Computed values

## ordered Ga0.5Al0.5Sb (1 1 0) surface [I-42d], d_slab = 4.3 Å
MS0 results
remark: doubtful: it includes the strain energy of another functional's geometry
surface energy: 0.5 J/m²

## Lu1 O3 Y1 (0001) surface [R-3], d_slab = 9.9 Å
GAM results
electron affinity: 1.2 eV

## Co1 Pt2 W1 (1 0 0) surface [I4/mmm], d_slab = 7.5 Å
HSE03 results
remark: doubtful: it includes the strain energy of another functional's geometry
surface energy: 2.2 J/m²

## C3 Si2 Ti1 [Imm2], substitutional Ga on the Si site, 1 of 10 replaced
PET-OMat-S (machine-learned potential) results
substitution energy: 2.1 eV

## Cu1 H6 Ir1 K2 [P-3m1], neutral missing Ir atom, 60 atoms per supercell
DFT-r2SCAN results
computed widest gap near the Fermi level: 1.780 eV
computed gap between filled and empty levels: 0.000 eV

## Fe4 Ge2 Yb1 (1 0 0) surface [P42/mnm], d_slab = 10.6 Å
DFT-HSE06 results
density of states within about 0.2 eV of the Fermi level: 0.449 states/eV per atom
spin polarisation near the Fermi level: -25.59 %
largest spin moment on one atom: 2.943 μB

## Pd2CuAl4 [P4/mmm]
DFT-PBEsol results
density of states within about 0.4 eV of the Fermi level: 0.302 states/eV per atom

## I1 Te1 V1 [P21/m], two-dimensional crystal, layer number N = 1
rev-vdW-DF2 results
ionization energy: 5.0 eV